Computed values

Compound & System & Functional & Remark & XPS chemical shift of Ti 2p3/2 from the substrate component [eV] \\
\hline
clean (100)-oriented TiN surface & surface Ti atom (bonded to 5 N and H, and to C of the adsorbate; 0.1 Å below the adsorbate-free surface's top heavy atom) beside intact adsorbed (benzene)(1,3-cyclohexadiene)ruthenium, adsorption density 0.86 nm⁻² & RPBE ΔSCF on r²SCAN+rVV10 geometries & its lab check passed, but had no case like this; partly dissociated, with a bond stretched by over 18% & 0.17 \\